Computed values

B2 C1 Th1 (R-3m), (0001) surface plane by r2SCAN => γ_surf 2.01 J/m2